First-principles data

## c-boron nitride, complex of the hydrogen interstitial and a magnesium-on-boron substitution (H_i–Mg_B), charge 0, nearly C3v symmetry, atom: the defect's H, with 1 N as neighbours
r²SCAN results
on-site force constant along the stiffest axis (all other atoms fixed): 45.7 eV/Å²
middle eigenvalue of the on-site force-constant matrix with all other atoms held fixed: 4.27 eV/Å²
smallest eigenvalue of the on-site force-constant matrix with all other atoms held fixed: 4.19 eV/Å²
E_ZP(H) − E_ZP(D) in the harmonic approximation: 99 meV

## zinc blende gallium phosphide (F-43m, no. 216), oxygen-on-phosphorus substitution (O_P), charge 0, C3v symmetry, atom: the defect's O, with 3 Ga as neighbours
r²SCAN results
on-site force constant along the stiffest axis (all other atoms fixed): 8.81 eV/Å²
middle eigenvalue of the on-site force-constant matrix with all other atoms held fixed: 8.77 eV/Å²
smallest eigenvalue of the on-site force-constant matrix with all other atoms held fixed: 2.28 eV/Å²

## anatase titanium dioxide (I4_1/amd, no. 141), complex of a nitrogen-on-oxygen substitution and a magnesium-on-titanium substitution (N_O–Mg_Ti), charge 0, C1 symmetry, atom: the defect's N, with 1 O and 2 Ti as neighbours
r²SCAN results
on-site force constant along the stiffest axis (all other atoms fixed): 28.6 eV/Å²
middle eigenvalue of the on-site force-constant matrix with all other atoms held fixed: 22.7 eV/Å²
smallest eigenvalue of the on-site force-constant matrix with all other atoms held fixed: 2.79 eV/Å²

## zircon-type hafnium silicate, complex of an aluminum-on-silicon substitution and an aluminum-on-silicon substitution (Al_Si–Al_Si), charge 0, C1 symmetry, atom: the defect's O, with 1 O, 1 Al and 2 Hf as neighbours
r²SCAN results
on-site force constant along the stiffest axis (all other atoms fixed): 24.4 eV/Å²
middle eigenvalue of the on-site force-constant matrix with all other atoms held fixed: 21.6 eV/Å²
smallest eigenvalue of the on-site force-constant matrix with all other atoms held fixed: 6.74 eV/Å²